Calculated properties

| formula | space group | case | functional | remark | result | observed |
|---|---|---|---|---|---|---|
| orthorhombic ordered In0.4Ga0.6Sb | Imm2 | - | PET-OMat-S (machine-learned potential) | - | bulk modulus 40 GPa | - |
| tetragonal Al6Co4RhAg | I4/mmm | - | r2SCAN | - | formation energy -0.52 eV/atom | - |
| SiGe | Pmma | - | TASK | - | calculated smallest direct gap 1.087 eV | - |
| rhombohedral SnZn2SiO6 | R3 | (11-20) plane strained biaxially by +3.6% | r2SCAN | without LO-TO splitting | highest zone-center phonon frequency 731 cm-1 | - |
| rhombohedral Al2GaB2As5 | R3m | - | PET-MAD-S 1.6 (machine-learned potential) | - | lowest optical phonon at the zone centre (negative if imaginary) 57.45 cm⁻¹; mean lattice thermal conductivity at 300 K 37.08 W/(m K); lattice thermal conductivity across the c axis at 300 K 43.43 W/(m K); mean lattice thermal conductivity at 300 K with a single isotope of each element 37.67 W/(m K) | - |
| Mg2Co3Ga | R-3m | -2% biaxial strain in the (0001) plane | HSE06 | doubtful | energy relative to the unstrained cell 9.250 meV/atom; mean in-plane stress, positive in tension -5.207 GPa | - |
| InO | I4/mmm | - | SevenNet-l3i5 (machine-learned potential) | - | volume 19.2 Å³/atom | - |
| cubic SrBrCl | F-43m | - | PET-OMAD-S (machine-learned potential) | - | energy of mixing from SrCl2 and SrBr2 in the Fm-3m structure 15.46 meV/atom | - |
| Sc3CuAl2 | P4/mmm | - | HISS | - | volume 18.7 Å³/atom | - |
| monoclinic PdNiCo4Fe6 | C2/m | - | HSE06 | doubtful: it relaxed to a cell whose proportions differ from the given one's by over 8% | calculated band gap 0.00 eV | - |
| rhombohedral Ga2Zn6Ca3Sr | R3m | - | r2SCAN+SOC | - | volume 20.3 Å³/atom | - |
| PtNi5 | P-6m2 | -0.75% biaxial strain in the (0001) plane | HSEsol | doubtful | volume 11.8 Å³/atom | - |
| orthorhombic Zn2SiO4 | Pbam | - | PBEsol | - | lowest optical phonon at the zone centre (negative if imaginary) 76.93 cm⁻¹; mean electronic relative permittivity 4.262; mean lattice thermal conductivity at 300 K 6.363 W/(m K); mean lattice thermal conductivity at 300 K with a single isotope of each element 6.428 W/(m K); long-wavelength refractive index (mean over directions) 2.064 | Zn2SiO4 (willemite, R-3): refractive index = 1.691 (at 589 nm) |
| SrCa2As2 | P-3m1 | - | LDA | - | calculated smallest direct gap 1.808 eV | - |
| orthorhombic ordered Sn0.125Ge0.125Si0.75 | Pmm2 | at a pressure of 4 GPa | ωB97X | - | calculated band gap 5.08 eV | - |
| hR24-WB3 | R-3m | - | WC | - | formation energy -0.34 eV/atom | - |
| rock-salt SrO | - | at a pressure of 16 GPa | HSE06@PBE | - | calculated smallest direct gap 4.893 eV | SrO (NaCl structure, Fm-3m) at ambient pressure: smallest direct gap = 5.79 eV (2 K, at X) |
| triclinic NbTe2Br2 | P-1 | lattice fixed to that of NbSe2Br2 | r2SCAN+D3(BJ) | - | calculated smallest direct gap 0.498 eV | - |
| rhombohedral ordered Ba0.5Ca0.5F | R-3m | uniaxial [11-20] strain of +0.8% | PBEsol | - | lowest optical phonon at the zone centre (negative if imaginary) 105.7 cm⁻¹ | - |
| orthorhombic AlFeReCr | Pmmm | - | r2SCAN | - | calculated band gap 0.00 eV | - |
| hexagonal BiTiS2 | P-6m2 | - | TM | - | net magnetic moment 0.16 μB/atom | - |
| SnCGeSi5 | Pmm2 | +4.5% shear strain between [001] and [010] | PET-MAD-S 1.6 (machine-learned potential) | - | lowest optical phonon at the zone centre (negative if imaginary) 79.98 cm⁻¹ | - |
| tetragonal Lu3O4Br | P4/mmm | - | PBEsol | doubtful | hole mass (harmonic mean over directions) 1.155 m_e | - |
| trigonal ZrBaSb2O8 | P-3m1 | - | PBEsol0 | - | bulk modulus 64 GPa | - |